Calculated properties

Compound & Symmetry & System & Functional & Result \\
\hline
triclinic potassium europium double molybdate (KEuMo$_{2}$O$_{8}$) & P$\bar{1}$ & - & HSE06 & calculated band gap 3.0 eV \\
Ba2Cu2Cd2S5 & C2/m & - & r2SCAN & average Bader charge of Ba 1.49 e; average Bader charge of Cu 0.40 e; average Bader charge of Cd 0.91 e; average Bader charge of S -1.12 e \\
tetragonal CaY$_{3}$Se$_{4}$ & I4/mmm & - & r2SCAN & unscreened plasma energy of the conduction electrons 4.92 eV; minimum principal-axis bare plasma energy ħω_p,min 3.17 eV; lowest-energy plasmon 2.34 eV; width of the transparent window on the high-energy side of the plasmon 0.00 eV; Q$_{LSP}$ (−ε′/ε″) at 633 nm 2.1; solar-weighted absorptance of an optically thick sample 37 % \\
tetragonal Ba$_{2}$MgPd$_{3}$Sn$_{4}$ & P$\bar{4}$m2 & 119Sn Mössbauer effect & r2SCAN & ⟨δ⟩ relative to CaSnO$_{3}$ or SnO$_{2}$ 1.97 mm/s \\
TlCrGe2Cl8 & P-3 & - & r2SCAN+U+rVV10 & effective density of states for holes at T = 300 K 1.8e+20 per cm³; energy offset ΔE to the next same-spin valence band 0.21 eV; ΔE to VB top of opposite spin 0.17 eV \\
tetragonal Ti$_{2}$TaIn & P4/mmm & - & r2SCAN & net magnetic moment μ 0.0 μB/atom \\
monoclinic La$_{4}$Ni$_{2}$Al$_{5}$ & P2/m & - & r2SCAN & DOS(E$_{F}$) 0.71 per eV per atom \\
monoclinic LiAcSnSe$_{3}$ & P2$_{1}$/m & - & r2SCAN+rVV10 & average Bader volume of Li 3.6 Å^3; average Bader volume of Ac 26.0 Å^3; average Bader volume of Sn 24.7 Å^3; average Bader volume of Se 36.9 Å^3 \\
rhombohedral Ca$_{2}$Au$_{15}$Sb$_{2}$ & R$\bar{3}$m & - & r2SCAN & N(E$_{F}$) including spin-orbit coupling 0.30 per eV per atom \\
Sr3In9Al2 & Immm & - & r2SCAN & ρλ product along the least favorable axis 20.8 ×10⁻¹⁶ Ω m² \\
monoclinic AcAsO$_{3}$ & P2$_{1}$/m & - & HSE06 & calculated band gap 4.2 eV \\
cubic Nb$_{6}$CuGa & Pm$\bar{3}$ & - & r2SCAN & E$_{form}$ -0.1 eV/atom \\